First-principles data

With r²SCAN, we obtain for hexagonal LaPdAs (space group P6$_{3}$/mmc) an As quadrupolar coupling magnitude of 62.3 MHz and a highest As NQR frequency of 31.2 MHz. Calculations on orthorhombic La$_{2}$CuAg (space group Pmn2$_{1}$) with r²SCAN yield a N_5d(E$_{F}$) of La in states/(eV·La atom) of 0.74, a N_4f(E$_{F}$) of La in states/(eV·La atom) of 0.076, a N_3d(E$_{F}$) of Cu in states/(eV·Cu atom) of 0.049 and a N_4d(E$_{F}$) of Ag in states/(eV·Ag atom) of 0.032.